DFT results

Within PBEsol, PtGe₃O₈ [No. 12] is found to have a magnetic moment per atom of 0.00 Bohr magnetons per atom. Within r2SCAN+D4, AgPt4Te4 [P-3m1] is found to have a magnetic moment per atom of 0.00 Bohr magnetons per atom. SrYRh2 [Pmmn] was studied in PBEsol, where its magnetic moment per atom equals 0.00 Bohr magnetons per atom. LiScTi₂O₆ [No. 146] was studied in r2SCAN, where its magnetic moment per atom equals 0.00 Bohr magnetons per atom. K₅Pb₃CuI₁₂ [No. 6] was studied in HSEsol, where its magnetic moment per atom equals 0.00 Bohr magnetons per atom. Within PBEsol, Ca12Si3O16(OH)4 [P-421c] is found to have a magnetic moment per atom of 0.00 Bohr magnetons per atom. Ga(SO₄)F [No. 15] was studied in r2SCAN+rVV10, where its magnetic moment per atom equals 0.00 Bohr magnetons per atom. V₂Re [No. 139] was studied in LDA, where its magnetic moment per atom equals 0.00 Bohr magnetons per atom. BaPaW₂N₆ [No. 63] was studied in r2SCAN+rVV10, where its magnetic moment per atom equals 0.00 Bohr magnetons per atom. NaCo2Si4 [R-3m] was studied in r2SCAN, where its magnetic moment per atom equals 0.00 Bohr magnetons per atom. KTi₃N₄ [No. 166] was studied in PBEsol, where its magnetic moment per atom equals 0.00 Bohr magnetons per atom. Within r2SCAN+rVV10, IrNbMoO₆ [No. 102] is found to have a magnetic moment per atom of 0.00 Bohr magnetons per atom. Sc₃Ge₆SbTe₁₂ [No. 12] was studied in r2SCAN+rVV10, where its magnetic moment per atom equals 0.00 Bohr magnetons per atom. CsIn2GaTh3Te3 [Immm] was studied in r2SCAN+rVV10, where its magnetic moment per atom equals 0.00 Bohr magnetons per atom. Within r2SCAN+U, dicesium chromate [No. 62] is found to have a magnetic moment per atom of 0.00 Bohr magnetons per atom. Within PBEsol, Ba₂ZnHfGeO₃ [No. 129] is found to have a magnetic moment per atom of 0.00 Bohr magnetons per atom. Within r2SCAN, ScGe5Nb18S36 [P321] is found to have a magnetic moment per atom of 0.00 Bohr magnetons per atom. Cs₁₁La₁₃N₂Se₃S₂₀ [No. 6] was studied in r2SCAN, where its magnetic moment per atom equals 0.00 Bohr magnetons per atom. K₂Pb₂O₃ [No. 199] was studied in r2SCAN+rVV10, where its magnetic moment per atom equals 0.00 Bohr magnetons per atom. NaSnP [R3m] was studied in r2SCAN+rVV10, where its magnetic moment per atom equals 0.00 Bohr magnetons per atom. Sc4C2SCl [R-3m] was studied in r2SCAN, where its magnetic moment per atom equals 0.00 Bohr magnetons per atom. Within r2SCAN, Y₄SiTe₃ [No. 65] is found to have a magnetic moment per atom of 0.00 Bohr magnetons per atom. Within r2SCAN, PdCu₃Ga₂ [No. 164] is found to have a magnetic moment per atom of 0.00 Bohr magnetons per atom. BaGeN₂ [No. 15] was studied in r2SCAN, where its magnetic moment per atom equals 0.00 Bohr magnetons per atom. Hf12Re5Os4Au5 [Cmmm] was studied in r2SCAN, where its magnetic moment per atom equals 0.00 Bohr magnetons per atom. Within r2SCAN+U, Cu₅Al₅GeO₁₂ [No. 6] is found to have a magnetic moment per atom of 0.00 Bohr magnetons per atom. Ti2WC3 [P-3m1] was studied in r2SCAN, where its magnetic moment per atom equals 0.00 Bohr magnetons per atom. Within r2SCAN, CsNbTeO₆ [No. 46] is found to have a magnetic moment per atom of 0.00 Bohr magnetons per atom. Within r2SCAN, Gd2Ti2O7 [Fd-3m] is found to have a magnetic moment per atom of 0.00 Bohr magnetons per atom. Within r2SCAN, Sr₂GeNbO₆ [No. 225] is found to have a magnetic moment per atom of 0.00 Bohr magnetons per atom. ScGaS3 [Cmc21] was studied in r2SCAN+rVV10, where its magnetic moment per atom equals 0.00 Bohr magnetons per atom. Mg₁₃GeTe₇Se₇ [No. 146] was studied in HSEsol, where its magnetic moment per atom equals 0.00 Bohr magnetons per atom.